Calculated properties

When Sn₂MgO₅ in Cmcm (ε = +2% along [010], all other strain components zero) is calculated with PBEsol, the energy relative to the unstrained cell is 3.957 meV/atom and the uniaxial stress, positive in tension is 5.075 GPa.
We ran MACE-MPA-0 (machine-learned potential) on AlW₃C₂ in P6₃/mmc ((0001) in-plane biaxial strain of +1.5%) and found that its energy relative to the unstrained cell is 6.202 meV/atom and its mean in-plane stress, positive in tension is 5.288 GPa.